First-principles data

crystal; method; remark; result
Pt(111)/KCl(100), lattice match 2; r2SCAN+rVV10; this method failed a lab check: work of separation; separation work 0.509 J m⁻²
MoP(10-10)/In2O3(100); r2SCAN+rVV10; this method failed a lab check: work of separation; separation work 1.35 J m⁻²
Fm-3m NaCl(110) on Cmcm InI(111); r2SCAN+rVV10; -; "separation work 0.404 J m⁻²; shortest nearest-neighbor distance across the interface 2.88 Å; interfacial dipole shift -0.529 eV"
TiN(100)/FePd(001); r2SCAN+rVV10; -; "separation work 2.50 J m⁻²; shortest nearest-neighbor distance across the interface 1.96 Å; contact potential difference -1.64 eV"
Im-3m Nb(110) on Fm-3m CdF2(110), fit 2; r2SCAN+rVV10; this method failed a lab check: work of separation; separation work 2.39 J m⁻²
Pt(100)/NiB(010), lattice match 4; r2SCAN+rVV10; -; "separation work 3.59 J m⁻²; shortest nearest-neighbor distance across the interface 2.18 Å; contact potential difference 0.649 eV"
ZnSe(110)/SnO2(110), lattice match 2; r2SCAN+rVV10; -; "separation work 0.704 J m⁻²; shortest nearest-neighbor distance across the interface 1.84 Å; interfacial dipole shift -1.11 eV"
Immm Nb3B4(001) on R3m NiS(11-20); r2SCAN+rVV10; -; "separation work 3.40 J m⁻²; shortest nearest-neighbor distance across the interface 2.25 Å; contact potential difference -1.54 eV"